amorphous Si3N4 with 4.3 NH2 and 4.3 NH per nm², surface N atom (bonded to H and 2 Si; donating an H bond to N; 2.2 Å below the surface's top heavy atom; one of 5 alike); r2SCAN ΔSCF on r2SCAN+rVV10 geometries (remark: its lab check passed, but had no case like this; one small patch, and a learned potential made the glass; the surface is metastable, as it has a lower form); core-level N 1s binding energy (from the vacuum level, calibrated to one measured line): 401.38 eV; core-level N 1s binding-energy shift (relative to the substrate's own line): 0.36 eV; initial-state part of the N 1s shift (relative to the substrate's own line): 0.12 eV; final-state (screening) part of the N 1s shift (relative to the substrate's own line): 0.24 eV